When ScTiB<sub>4</sub> in P6/mmm, no. 191 is calculated with r2SCAN, the shortest B–B bond length is 1.77 Å, the nearest-neighbour Ti–B distance is 2.39 Å and the nearest-neighbour Sc–B distance is 2.52 Å.
We ran r2SCAN+rVV10 on Cs3Sr2Br2Cl5 in I4/mmm and found that its nearest-neighbour Sr–Cl distance is 2.80 Å, its nearest-neighbour Sr–Br distance is 2.98 Å, its nearest-neighbour Cs–Br distance is 3.53 Å and its nearest-neighbour Cs–Cl distance is 3.75 Å.